R-3c α-Ga₂O₃ with 1.04% H_O (H concentration 6.5×10²⁰ cm⁻³), without spin-orbit coupling, periodic arrangement of neutral dopant atoms, undoped bulk r2SCAN cell dimensions
functional: DFT-r2SCAN
remark: the same calculation in HSE06 missed its lab check
calculated doping-induced band gap change between the host-like band edges: 0.089 eV

transition state of the gas-phase protolysis Ru(acac)2(CO)2 + HCl → Ru(acac)Cl(CO)2 + Hacac, singlet path; Hacac: acetylacetone (enol), acac: acetylacetonate
functional: ωB97X-V
imaginary-mode wavenumber (magnitude): 158 cm⁻¹
Hirshfeld fragment charge (first reactant): 0.32 e

amorphous In-Zn oxide (In:Zn = 1:2), Zn atom (bonded to 4 O; 3.30 Å from the defect) at an O vacancy holding one H (charge +1; as H on metal; the missing O was bonded to 3 In and 2 Zn; nearest metals Zn at 1.9 Å, In at 2.1 Å, In at 2.5 Å, In at 2.7 Å and Zn at 2.7 Å)
functional: LAK on r2SCAN geometries
remark: such values missed their lab check; a learned potential made the glass
zinc-67 quadrupolar coupling C_Q: -9.0 MHz

cubic scandium oxide, H interstitial defect (Hᵢ), total magnetic moment 0 μB for q = +1 and 1 μB for q = 0
functional: DFT-HSE06
remark: one charge is never the lowest (negative U)
(0/+) donor level above the valence band: 5.40 eV
(0/+) donor level below the conduction band: 0.31 eV

bare, unpassivated (-111) surface of the monoclinic polymorph of ZrO₂, I atom (bonded to Hf, and to Zr of the surface; I-Hf 2.93 Å, I-surface Zr 3.20 Å) of intact adsorbed HfI4, surface concentration Γ = 0.75 nm⁻²
functional: HSE06 ΔSCF on r2SCAN+rVV10 geometries
remark: its lab check passed, but had no case like this
I 3d5/2 core ionization energy (relative to the vacuum level of the surface with no adsorbate, calibrated using one experimental peak): 624.05 eV

reaction Ru(CH2CHCH2)2(cod)* → Ru(CH2CHCH2)(cod)* + CH2CHCH2* on Ru(0001) precovered with 7.5 O per nm², 1.59 nm² cell, cod: 1,5-cyclooctadiene
functional: rev-vdW-DF2
remark: this method missed its lab check on clean surfaces' barriers; the saddle is mainly another motion than the bond's breaking; the clean surface's value is doubtful
ΔΔE_TS (covered − clean, each vs. gas phase): 0.82 eV

TaC (Fm-3m), La migration by the vacancy mechanism, on Ta's site, paired with a vacancy of Ta, rich limits set by the pure elements or spontaneous vacancies, ignoring other compounds
functional: RPBE on r2SCAN geometries
remark: the same calculation in r2SCAN missed its lab check; diffusion in real samples may be far faster
diffusion activation energy at the equilibrium vacancy concentration under Ta-rich conditions: 7.25 eV
diffusion activation energy at the equilibrium vacancy concentration under C-rich conditions: 6.83 eV

silicon, complex formed by a Cr interstitial defect and a substitutional Au dopant (Crᵢ–Au_{Si}), charge-state-specific ground-state geometry
functional: DFT-r2SCAN
remark: the spin is unsure
lowest of the three principal elastic dipole components, charge +1, Fermi level pinned to the VBM (positive = lattice dilation): 4.5 eV
elastic dipole tensor, middle principal component, q = +1, E_F at VBM, positive if the defect expands the lattice: 4.5 eV
largest principal value of the elastic dipole tensor in charge state +1 with the Fermi level at the VBM (positive for lattice expansion): 8.1 eV